When the neutral H interstitial in ordered Hf0.2Ti0.8Se1.6Te0.4 (space group P-3m1) (45-atom cell, from the pure elements) is calculated with r2SCAN-L (remark: doubtful: it includes the strain energy of another functional's geometry), the formation energy is 0.43 eV.

When a neutral Si-site vacancy (site 5 of 5) in Ge6Si5C3 (space group Cm) (28-atom cell, from the pure elements) is calculated with rev-vdW-DF2 (remark: doubtful: it includes the strain energy of another functional's geometry), the formation energy is 1.14 eV.

When neutral antisite Si on the Ni sublattice (next to 10 Ni and 2 Si) in Ni8Si (space group I4/mmm) (27-atom cell, Ni-rich) is calculated with r2SCAN+rVV10 (remark: doubtful: it includes the strain energy of another functional's geometry), the formation energy is 0.36 eV.

We ran HSE06 hybrid DFT on a neutral F vacancy in Rb2OsO2F4 (space group C2/m) (36-atom cell, from the pure elements) (remark: doubtful: it includes the strain energy of another functional's geometry) and found that its formation energy is 3.77 eV.

We ran MACE-MPA-0 (machine-learned potential) on a neutral W-site vacancy (site 1 of 3) in ordered W1.5Mo0.5C (space group P2/m) (36-atom cell, from the pure elements) and found that its formation energy is 2.52 eV.

We ran r2SCAN+rVV10 on a neutral H interstitial in CoTcCl6 (space group P-31m) (24-atom cell, from the pure elements) (remark: doubtful) and found that its formation energy is 0.67 eV.

When neutral antisite Ti on the Mo sublattice (site 1 of 2) in Mo2TiWTe8 (space group P1) (24-atom cell, from the pure elements) is calculated with PET-OMAD-S (machine-learned potential) (remark: doubtful: it includes the strain energy of another functional's geometry), the formation energy is -1.07 eV.

When neutral antisite Zn on the S sublattice (next to 3 Al and 1 Zn) in Al5ZnS8 (space group I-4m2) (28-atom cell, from the pure elements) is calculated with SevenNet-0 (machine-learned potential), the formation energy is 3.61 eV.